Computed values

Formula  Space group  System  Method  Result  experiment
cubic perovskite BaMoO3  Pm-3m  -  r2SCAN  formation energy -2.62 eV/atom  formation enthalpy -1234 kJ/mol
Ca2LiGe3Al4  #115  -  HSE06  calculated band-gap energy 0.00 eV  -
NiFe4Mn4  #139  -  MACE-MPA-0 (machine-learned potential)  V/N 11.6 A^3/atom  -
InTi4N2S  #187  (11-20) plane strained biaxially by +2.4%, remaining dimensions unchanged  HSE06  strain energy 17.71 meV/atom; average in-plane stress (tensile positive) 8.590 GPa  -